compound; space group; theory; long-wavelength limit of the optical refractive index n∞; clamped-ion dielectric permittivity ε(∞); n(589 nm); long-wavelength refractive-index anisotropy; birefringence Δn at 589 nm; Abbe number
orthorhombic AgYCaS3; Cmcm, no. 63; r2SCAN shifted to the HSE06 gap; 2.46; 6.03; 2.61; 0.041; 0.045; 12